Calculated properties

We ran DD-RSH-CAM on GaAsS4 (I-4) and found that its calculated band gap is 3.5 eV.
When InAl2NAs2 (Cm) (constrained to the InAl2NSb2 lattice) is calculated with DFT (PBEsol), the DOS near EF (about ±0.2 eV) is 0.318 states/eV per atom.
When Au2GeSSe2 (Cmc21) is calculated with r2SCAN meta-GGA, the mh* (harmonic average over directions) is 0.773 m0.
When SrMg2Ti2O7 (Imm2) is calculated with r2SCAN+rVV10, the calculated band gap is 2.6 eV.